Simulation summary

Mo2SSe2Te (space group R3m), +2.4% (0001) biaxial strain | rVV10 | average volume per atom: 22.3 A^3/atom
Ba2Zn3Ag (space group R-3m) | HSE03+SOC | calculated energy gap: 0.00 eV